Formula & Case & Method & Remark & Activation barrier with respect to the separately adsorbed reactants [eV] \\
\hline
reaction MoCp(CO)2(NO)* + O* → MoCp(CO)(NO)* + CO2* on Mo(110) & - & r2SCAN+rVV10//rev-vdW-DF2 & the same calculation in rev-vdW-DF2 missed its lab check; only an estimate, as no saddle converged & 2.36 \\
conversion of surface-bound cyclo[C(CHCH$_{2}$)CHCHCHCH] to cyclo[C(CHCH)CHCHCHCH] by O adatoms, with OH* as co-product, on Ru(0001) & - & optB88-vdW//rev-vdW-DF2 & the same calculation in rev-vdW-DF2 missed its lab check & 1.67 \\
reaction Ir(C2H4)2(Cp)* + O* → Ir(C2H4)2* + cyclo[CH(O)CHCHCHCH]* on Ir(211) & - & rev-vdW-DF2 & this method missed its lab check; only an estimate, as no saddle converged & 1.19 \\
reaction Rh(Me-amd)(CO)2* + O* → Rh(CH3NC(CH3)NCH2)(CO)2* + OH* on Rh(111) & Me-amd: N,N'-dimethylacetamidinate & RPBE//rev-vdW-DF2 & - & 1.35 \\
surface reaction Ti(CH$_{3}$)Cl$_{3}$* + AlH$_{3}$* → Ti(CH$_{3}$)Cl$_{2}$* + AlH$_{3}$Cl* on the Al-terminated γ-TiAl(110) surface & - & rev-vdW-DF2 & this method missed its lab check & 1.16 \\